Calculated properties

| Crystal | Space group | System | Functional | Remark | Result |
|---|---|---|---|---|---|
| the gas-phase dissociation TiEtCl⁺ → TiEt⁺ (rearranged) + Cl | - | - | ωB97M-V//ωB97X-D3(BJ) | not checked against measurements | fragmentation energy at 0 K 4.12 eV |
| gaseous Rh(C2H4)(SiH3)2Cp | - | - | ωB97X-D3(BJ) | - | μ 3.67 D |
| eta-AuSn4 | #68 | r2SCAN-optimized geometry with lattice parameters c < a < b | HSE06 + Boltzmann transport with a constant mean free path | not checked against measurements | orbital contribution to the transverse MR ratio (3-axis avg., B·λ = 100 T·nm) 5.1 %; orbital contribution to the transverse MR ratio (3-axis avg., B·λ = 1000 T·nm) 91 %; orbital Δρ∥/ρ0 averaged over three axes at Bℓ = 100 T·nm 2.3 %; orbital Δρ∥/ρ0 averaged over three axes at Bℓ = 1000 T·nm 31 % |
| otherwise clean Si(001)-2×1 at ε∥ = −1.5% | - | reaction PH2* → PH* + H* (decomposition of an adsorbed fragment; the group's H moves to a surface Si atom that is two bonds from its site, and its P atom bonds to a surface Si atom that is two bonds from its site) at the two atoms of one dimer (Si-PH2 and Si-H), A = 2.29 nm² per surface cell | rev-vdW-DF2//r2SCAN+rVV10 | r2SCAN+rVV10 missed its lab check on barriers; a bare dimer is flat rather than buckled in some state | activation barrier 0.98 eV; barrier for the reverse reaction 1.09 eV |
| an O vacancy near the interface of amorphous Hf0.5Zr0.5O2 on amorphous SiO2 | - | 2.7 Å into the amorphous Hf0.5Zr0.5O2 from interface 1, at a site bonded to 2 Hf + 1 Zr | r²SCAN | one site in one model; a metastable level in HSE06; the glass itself may hold the carrier; includes a wider rearrangement of the stack; not converged with the cell's size; the same calculation in HSE06 missed its lab check | Fermi level above the amorphous Hf0.5Zr0.5O2 VBM at which charge states +1 and 0 have equal formation energy 3.66 eV |
| Pca2_1 Hf0.5Zr0.5O2 (001) slab in vacuum (6 cation layers) | - | c-axis polarization, alternating hafnium and zirconium planes, uptake of 4 H2O per face, negative face gaining 1 H⁺ from the positive face, both per 26 Å² cell | r2SCAN+rVV10 | not checked against measurements | specific surface energy (mean of both faces, relative to the crystal and free H2O at 0 K) -1.07 J/m²; relative energy (references: bulk monoclinic P21/c and free H2O, 0 K) -255.4 meV per cation; polymorph energy of the bulk from which the slab was cut, measured from the monoclinic (P21/c) bulk 39.3 meV per cation |
| atomic nitrogen adsorbed on iridium (211) with fluorine preadsorbed at 11.0 atoms/nm² | - | in-plane cell area 1.09 nm² | optB88-vdW//rev-vdW-DF2 | the same calculation in rev-vdW-DF2 missed its lab check on clean surfaces; the layer rearranges into a higher form than its reference, and a lower one may exist | energy of formation from NH3(g) and H2(g) 1.63 eV; ΔΔE_ads vs. clean surface (positive = weaker binding) 1.45 eV |
| amorphous indium-zinc oxide (1:5 In:Zn) | - | Zn atom (neighbours O at 1.94, 1.95 and 1.95 Å; nearest metal Zn at 2.81 Å; 2.3 Å from the defect) at an O vacancy (charge +1; the missing O was bonded to 4 Zn; nearest metals Zn at 1.8 Å, Zn at 2.1 Å, Zn at 2.3 Å, Zn at 2.6 Å and Zn at 3.6 Å) | HSE06 on r2SCAN geometries | a learned potential made the glass; it may ionize in a larger cell; this form is never the stable one in HSE06 | s-projected atomic spin population (PAW sphere) 0.032 electrons; np↑ − np↓ within the atomic PAW sphere 0.036 electrons; spin-up minus spin-down d occupation in the atom's PAW sphere 0.005 electrons |
| GaAs (gallium arsenide) | - | C_Ga, charge state -1 | PBEsol | from a small supercell, whose images affect the defect strongly; the force constants are rough | isotropic on-site force constant of C 8.5 eV/Å² |
| diamond (carbon) | - | O_C-v_C, charge -1, spin 3/2, about Cs symmetry, nucleus: C with 4 C at 1.54 to 1.56 Å, 4.71 Å from the atom with the most spin, mean of 2 alike | HSE06 | the ground state is unsure | smallest-magnitude principal component of the carbon-13 HFC tensor 8.33 MHz; ¹³C hyperfine principal value A2 (intermediate in magnitude) 8.41 MHz; ¹³C hyperfine tensor eigenvalue with the largest absolute value 12.2 MHz; core contribution to A_iso(¹³C) -1.11 MHz |
| gas-phase reaction Ga(Me-amd) + H2O → Ga(OH) + HMe-amd | - | Me-amd: N,N'-dimethylacetamidinato | transition-state theory on CCSD(T)//PBE0-D3(BJ) | not checked against measurements; the saddle lies below the separated products; the reactants first form a complex; the barrier from the reactants' complex may be much higher | log10 of the pseudo-first-order rate constant in s⁻¹ at 100 Pa of co-reactant and 200 °C 3.4; log10 of the pseudo-first-order rate constant in s⁻¹ at 100 Pa of co-reactant and 300 °C 3.1; log10 of the pseudo-first-order rate constant in s⁻¹ at 100 Pa of co-reactant and 400 °C 3.0 |
| underdense amorphous InGaZnO4 of density 5.53 g/cm³ | - | O atom (bonded to 2 In and 1 Ga; 3.96 Å from the defect) at an O vacancy (charge 0; the missing O was bonded to 2 In and 2 Zn; nearest metals In at 1.6 Å, In at 1.9 Å, Zn at 2.4 Å, Zn at 3.1 Å and Ga at 3.6 Å) | r²SCAN | such values missed their lab check; a learned potential made the glass | C_Q(¹⁷O) 6.05 MHz; asymmetry parameter η of the electric field gradient tensor 0.47 |
| O at the Σ7 (0001) twist grain boundary in hcp Ru | - | one solute atom per 1.33 nm² | r²SCAN | not checked against measurements | solute energy at the most stable free-surface site on either side of the fracture, relative to interstitial solution in bulk Ru (negative = segregates) -4.28 eV |
| clean Mo(110) | - | reaction RuCpEt(CO)2 → Ru(C5H5)(CO)2* + Et* (RuCpEt(CO)2 = dicarbonyl(cyclopentadienyl)(ethyl)ruthenium), A = 1.12 nm² per cell | rev-vdW-DF2//r2SCAN+rVV10 | r2SCAN+rVV10 missed its lab check on barriers | activation barrier from the adsorbed state 0.52 eV; energy of the transition state with respect to the separated reactants -3.35 eV |
| HfO2:Ca (Pca2₁, 3.12% cation-site substitution, 1.56% of O sites vacant for charge balance) | - | (111) film, -2% biaxial strain, Hf31CaO63 SQS cell, single domain, axis 1 = long axis, axis 3 ∥ P (fluorite reference) | r2SCAN+rVV10 | not checked against measurements | elastic stiffness coefficient c44 (Voigt notation) 96 GPa; elastic stiffness coefficient c55 (Voigt notation) 98 GPa; elastic stiffness coefficient c66 (Voigt notation) 136 GPa |
| cubic Al (aluminum) | #225 | tensile loading in the [210] direction, uniaxial stress state | r²SCAN | - | stored elastic energy at 1% elongation 0.5 meV atom⁻¹; stored elastic energy at 2.5% elongation 3.1 meV atom⁻¹; stored elastic energy at 5% elongation 11.8 meV atom⁻¹; stored elastic energy at 7.5% elongation 24.4 meV atom⁻¹; stored elastic energy at 10% elongation 39.5 meV atom⁻¹; stored elastic energy at 12.5% elongation 55.4 meV atom⁻¹ |
| SiH(a) → H(a) + Si(a) dissociation step on the Ni(111) facet | - | - | optB88-vdW//rev-vdW-DF2 | the same calculation in rev-vdW-DF2 missed its lab check; the saddle is mainly another motion than the bond's breaking | reaction barrier measured from the adsorbed reactant 0.59 eV |
| gas-phase ion-pair formation e⁻ + n-C3F7OCH3 → CH3OCFCF2CF3⁺ + F⁻ + e⁻ | - | parent molecule: heptafluoropropyl methyl ether | ωB97M-V//ωB97X-D3(BJ) | not checked against measurements | thermochemical threshold Eth(0 K) 9.21 eV |
| wurtzite Al0.67Sc0.33N with Si on 2.08% of the cation sites and C on 2.08% of the anion sites | - | stress-free, one quasi-random Al31Sc16SiCN47 cell | r2SCAN+rVV10 | this method missed its lab check | electromechanical coupling coefficient k_t² 20.7 % |
| tetragonal Al3Ti (titanium trialuminide) | #139 | randomly distributed O interstitials, D0_22 phase, defect concentration 12.0 per 100 lattice sites | r2SCAN on PBEsol geometries | - | approximate Ti share of the projected DOS at the Fermi level 85 %; approximate Al share of the projected DOS at the Fermi level 11 %; approximate O share of the projected DOS at the Fermi level 4 % |
| polar orthorhombic (Pca21) ZrO2 with La on 6.25% of the cation sites and compensating vacancies on 1.56% of the O sites | - | (111) film at -1% biaxial strain, one quasi-random Zr30La2O63 cell, single domain, axis 1 the long one and 3 along the polarization as counted from fluorite | PBEsol | not checked against measurements | elastic stiffness coefficient c11 (Voigt notation) 352 GPa; elastic stiffness coefficient c22 (Voigt notation) 348 GPa; elastic stiffness coefficient c33 (Voigt notation) 347 GPa; elastic stiffness coefficient c23 (Voigt notation) 124 GPa; elastic stiffness coefficient c13 (Voigt notation) 119 GPa; elastic stiffness coefficient c12 (Voigt notation) 145 GPa |
| cubic CdTe (cadmium telluride) | #216 | Cl substituting for Te at the (111) coherent twin boundary, ortho-twin, in the +1 charge state | r²SCAN | not checked against measurements | dopant segregation energy at the site closest to the fault plane, taken from the side of the polar fault with the lower dopant energy, negative values meaning segregation is favored -0.013 eV |
| clean W(110) | - | reaction Ru(EtCp)(dmpd) → C14H19Ru* + H* (by C-H scission; Ru(EtCp)(dmpd) = (2,4-dimethylpentadienyl)(ethylcyclopentadienyl)ruthenium), A = 1.13 nm² per cell | r2SCAN+rVV10 | not checked against measurements | reaction energy to the adsorbed products, relative to the separated reactants -6.63 eV |
| amorphous indium gallium zinc oxide with an atomic ratio of In:Ga:Zn = 1:4:1 | - | O atom (bonded to 1 In, 1 Ga and 1 Zn at 1.88 to 2.13 Å), no defects, quench #2 | r²SCAN | such values missed their lab check; a learned potential made the glass | C_Q(¹⁷O) 2.51 MHz; asymmetry parameter η of the electric field gradient tensor 0.40 |
| gaseous Mo(NtBu)Br2 | - | name: dibromo(tert-butylimido)molybdenum | B2GP-PLYP-D3(BJ)//ωB97X-D3(BJ) | not checked against measurements; a ground state's spin is unsure; spin-contaminated | vertical photodetachment energy of the anion 2.29 eV |
| cleavage of the Al–O bond by H3PO4 in water for the AlF2(H2O)-OAl(OH)2(H2O) cluster model of Al2O3 | - | 3 additional explicit H₂O, etchant at 1 mol L⁻¹, path starting with binding of the new group at the metal center | ωB97M-V/SMD//B3LYP-D4 | this method missed its lab check; the metal has fewer neighbors than in many solids, so may react far more easily than its film; the metal may hold too few waters; ωB97M-V's barriers on metals are below measured ones; forms with a further bridge, which can be much lower, were left out | activation free energy at 25 °C (largest rise from the reactants or any earlier minimum) 35.4 kJ mol⁻¹; log10 of the Eyring rate constant per bond (s⁻¹) at 25 °C and 1 M etchant 6.6 |
| bare monoclinic HfO2(001) | - | ordered monolayer of the amine C4H11N (R-NH2 → RNH2*, R = butyl), 2.53 molecules per nm², 2 per cell | optB88-vdW on rev-vdW-DF2 geometries | this kind of calculation missed its lab check; such changes were mostly too negative; includes a rearrangement of the surface | work function change upon coating (vacuum level shift, no band bending) -1.88 eV |
| amorphous indium gallium zinc oxide with an atomic ratio of In:Ga:Zn = 1:3:2 | - | mean spectrum of 8 random O atoms, defect-free, melt-quenched sample 2, broadened by 1 eV, energy scale aligned to the experimental peak of ZnO | r2SCAN with half a core hole | not checked against measurements; a learned potential made the glass | O K-edge peak absorption cross section (single peak) 1.08 Mb |
| bare NiAl(110) | - | O atom (bonded to H and C) of intact adsorbed EtCOOH, coverage 1.08 per nm² | RPBE ΔSCF on r2SCAN+rVV10 geometries | its lab check passed, but had no case like this | O 1s binding energy (referenced to the Fermi level, calibrated to one measured line) 533.57 eV |
| dissociative electron attachment to gas-phase Sb(CF3)3 producing Sb(CF3)2⁻ and CF3 | - | - | B2GP-PLYP-D3(BJ)//ωB97X-D3(BJ) | not checked against measurements | thermochemical threshold Eth(0 K) -0.18 eV |
| CuAu-ordered GaAlAs2 | P-4m2 | interstitial W, an ordered alloy | DD-RSH-CAM | a lower state may be missing; spin-orbit coupling matters here, and is left out; less sure for a partly filled d or f shell; this method missed its lab check | (2+/1+) CTL above the VBM 0.55 eV; (2+/1+) CTL below the CBM 1.49 eV; (1+/0) CTL above the VBM 1.01 eV; (1+/0) CTL below the CBM 1.02 eV |
| hexagonal ZnS (zinc sulphide) | #186 | (10-10) IDB*, with an in-plane translation away from the ideal structure | r²SCAN | - | dilatation normal to the fault plane 0.074 Å |